Formula; Space group; Theory; Lattice mismatch strain with Ge(001) at the best simple match [%]
gadolinium orthogallate (GdGaO3); #62; r2SCAN; 5.4